DFT results

* CuEuGe₃ (space group #107): r²SCAN DOS near EF (about ±0.2 eV) 0.331 states/eV per atom, spin polarization around the Fermi energy 41.90 %, highest spin moment of any atom 6.887 Bohr magnetons
* BiInRb₂ (space group #63): r2SCAN+SOC DOS near EF (about ±0.2 eV) 0.801 states/eV per atom
* Cu3Au-type InNi₃, uniaxial strain ε = -1% along [110]: GGA-PBEsol DOS near EF (about ±0.2 eV) 1.034 states/eV per atom, Fermi velocity averaged over the Fermi surface 2.310 10⁵ m/s, spin polarization around the Fermi energy -45.85 %, highest spin moment of any atom 0.250 Bohr magnetons, E_strain 0.825 meV/atom, uniaxial normal stress (compression negative) -2.105 GPa
* Ga₃PSb₂ (space group #156): HSE DOS near EF (about ±0.2 eV) 0.016 states/eV per atom
* Al₂PtCu (space group #47): r²SCAN DOS near EF (about ±0.2 eV) 0.253 states/eV per atom, Fermi velocity averaged over the Fermi surface 8.717 10⁵ m/s, orientationally averaged unscreened plasma frequency 6.567 eV, ρ0λ averaged over transport directions 10.93 10⁻¹⁶ Ω m²
* InZn₂Hf₃ (space group #123), uniaxial strain ε = +1% along [001]: optB88-vdW DOS near EF (about ±0.2 eV) 0.766 states/eV per atom
* RuWVTa (space group #99): rVV10 DOS near EF (about ±0.2 eV) 0.551 states/eV per atom, Fermi velocity averaged over the Fermi surface 3.104 10⁵ m/s
* GeSc₂STe₃ (space group #160), +1% (0001) biaxial strain: LDA (VWN) DOS near EF (about ±0.2 eV) 0.275 states/eV per atom
* VZrTiSe₆ (space group #146), in the TiZrSnSe₆ lattice: DFT-LDA DOS near EF (about ±0.2 eV) 0.659 states/eV per atom, spin polarization around the Fermi energy 81.45 %, highest spin moment of any atom 1.190 Bohr magnetons
* ε-SnAg₃, -2% (001) biaxial strain: r²SCAN DOS near EF (about ±0.2 eV) 0.271 states/eV per atom, E_strain 5.372 meV/atom, mean biaxial stress (tension positive) -2.163 GPa
* In₃Se₂S₂ (space group #12), -4.5% (001) biaxial strain: r2SCAN+D3(BJ) DOS near EF (about ±0.2 eV) 0.180 states/eV per atom, E_strain 35.82 meV/atom, mean biaxial stress (tension positive) -5.701 GPa
* InGa₃PBi₃ (space group #25): vdW-DF3-opt1 DOS near EF (about ±0.2 eV) 0.170 states/eV per atom
* Zn2GaAl2 (space group P2/m), on the lattice of Mg2GaAl2: r2SCAN+rVV10 DOS near EF (about ±0.2 eV) 0.378 states/eV per atom
* γ-FeSi₂: HSEsol DOS near EF (about ±0.2 eV) 0.680 states/eV per atom, Fermi velocity averaged over the Fermi surface 5.381 10⁵ m/s
* Nb4C3N (space group Cmmm): HSE DOS near EF (about ±0.2 eV) 0.236 states/eV per atom
* Ni₂Pt₇ (space group #162), at p = 5 GPa: HSEsol DOS near EF (about ±0.2 eV) 0.492 states/eV per atom, highest spin moment of any atom 1.433 Bohr magnetons
* CdZr₂Mg₂ (space group #139), in the Mg₂Zr₂Zn lattice: r2SCAN+rVV10+SOC DOS near EF (about ±0.2 eV) 0.767 states/eV per atom
* ZnSiAs₂ (space group #160), at p = 1.5 GPa: GGA-PBEsol DOS near EF (about ±0.2 eV) 0.148 states/eV per atom
* Ti₃SSe₅ (space group #156): rev-vdW-DF2 DOS near EF (about ±0.2 eV) 0.314 states/eV per atom
* ZnNi₂V (space group #123), in the VRu₂Zn lattice: r²SCAN DOS near EF (about ±0.2 eV) 0.724 states/eV per atom, Fermi velocity averaged over the Fermi surface 2.652 10⁵ m/s, spin polarization around the Fermi energy 2.62 %, highest spin moment of any atom 1.450 Bohr magnetons, orientationally averaged unscreened plasma frequency 3.587 eV, basal-plane Drude plasma energy ħω_p 3.741 eV
* Ti₂N (space group #164): MS-B86bl DOS near EF (about ±0.2 eV) 0.962 states/eV per atom, Fermi velocity averaged over the Fermi surface 2.325 10⁵ m/s
* Hf₂SiO (space group #194), +1.5% (0001) biaxial strain: r²SCAN (remark: doubtful) DOS near EF (about ±0.2 eV) 0.293 states/eV per atom
* ordered Hf₀.₅Zr₀.₅Se₁.₅Te₀.₅ (space group #156): HSE DOS near EF (about ±0.2 eV) 0.091 states/eV per atom
* Al₂VTi (space group #123): r²SCAN DOS near EF (about ±0.2 eV) 0.623 states/eV per atom, Fermi velocity averaged over the Fermi surface 3.568 10⁵ m/s, orientationally averaged unscreened plasma frequency 4.504 eV, basal-plane Drude plasma energy ħω_p 4.378 eV, c-axis Drude plasma frequency 4.747 eV, ρ0λ averaged over transport directions 11.09 10⁻¹⁶ Ω m²
* Nb2W2VC5 (space group P3m1): WC DOS near EF (about ±0.2 eV) 0.602 states/eV per atom
* Ti4SbN2S (space group P-6m2): SCAN DOS near EF (about ±0.2 eV) 0.475 states/eV per atom
* YAlGe (space group Cmcm): HSE DOS near EF (about ±0.2 eV) 0.194 states/eV per atom
* InHf₂N (space group #194): HSE DOS near EF (about ±0.2 eV) 0.320 states/eV per atom
* PtNb (space group #51), uniaxial strain ε = +0.8% along [001]: GGA-PBEsol DOS near EF (about ±0.2 eV) 0.845 states/eV per atom, Fermi velocity averaged over the Fermi surface 4.083 10⁵ m/s, E_strain 1.074 meV/atom, uniaxial normal stress (compression negative) 2.649 GPa
* Rh₃Cu (space group #139), in the IrRh₃ lattice: HISS DOS near EF (about ±0.2 eV) 0.588 states/eV per atom, Fermi velocity averaged over the Fermi surface 5.694 10⁵ m/s
* AgIrCaBaN (space group #74), ε_biax = +1% in the (001) plane, all other strains zero: HISS+SOC DOS near EF (about ±0.2 eV) 0.402 states/eV per atom, E_strain 3.314 meV/atom, mean biaxial stress (tension positive) 2.324 GPa
* Hf₂SbS (space group #160): BLYP DOS near EF (about ±0.2 eV) 0.592 states/eV per atom, Fermi velocity averaged over the Fermi surface 4.934 10⁵ m/s